Calculated properties

PBEsol on r2SCAN+rVV10 geometries gives anatase TiO₂ co-doped with 1 Al substituting for Ti and 1 interstitial Li per 8 formula units (lowest in energy of the arrangements tried, cell shape and volume relaxed, space group P222, parent anatase cell axes with a ≤ b) (remark: this method missed its lab check) an optical permittivity along a of 6.34, an optical permittivity along b of 6.34 and an optical permittivity along c of 5.81.

ωB97M-V//ωB97X-D3(BJ) predicts that gaseous Zr(OtBu)3 (name: tris(tert-butoxo)zirconium) has a Zr 4d share of the extra electron's orbital in the relaxed anion of 49 %, a Zr 5s share of the extra electron's orbital in the relaxed anion of 43 %, a share of the extra electron's orbital in the relaxed anion that lies outside the free atoms' occupied shells of 5 % and a root-mean-square radius of the extra electron's orbital in the relaxed anion of 2.4 Å.